Simulation summary

1. CuAgBr2 in #115: DFT (r2SCAN) (remark: doubtful: it includes the strain energy of another functional's geometry) energy of mixing ΔE_mix (reference states: AgBr and CuBr, both in space group F-43m) 4.435 meV per atom